Calculations on YPtBi [F-43m] (-1.5% biaxial strain in the (111) plane) with PBEsol yield a strain energy of 6.143 meV/atom and an average of the two in-plane principal stresses (tension taken as positive) of -2.730 GPa.
Calculations on CoNiSi₂ [No. 31] ((001) biaxial strain, ε = +2%) with PET-MAD-S 1.6 (machine-learned potential) yield a strain energy of 8.544 meV/atom and an average of the two in-plane principal stresses (tension taken as positive) of 5.666 GPa.
With r2SCAN, we obtain for Ba3SrO4 [Pm-3m] (+2.25% shear strain between [110] and [001]) a strain energy of 1.222 meV/atom and a τ of 0.854 GPa.
Calculations on LiCaN [No. 62] (+2% biaxial strain in (001), no Poisson relaxation) with vdW-DF yield a strain energy of 5.990 meV/atom and an average of the two in-plane principal stresses (tension taken as positive) of 3.061 GPa.
With revPBE+D3(BJ), we obtain for GeSn5N8 [Pm] (+3% biaxial strain in the (001) plane) (remark: doubtful: it includes the strain energy of another functional's geometry) a strain energy of 22.21 meV/atom.
Calculations on manganite (HMnO₂) (+2.25% [100]/[010] shear strain) with CHGNet 0.3.0 (machine-learned potential) yield a strain energy of 0.520 meV/atom and a τ of 0.834 GPa.
With LDA, we obtain for wurtzite BN (+3% biaxial strain in (0001), no Poisson relaxation) a strain energy of 34.06 meV/atom and an average of the two in-plane principal stresses (tension taken as positive) of 29.54 GPa.
With PET-OMat-S (machine-learned potential), we obtain for cubic YH₃ (+2.4% biaxial strain in (001), no Poisson relaxation) a strain energy of 5.576 meV/atom and an average of the two in-plane principal stresses (tension taken as positive) of 4.109 GPa.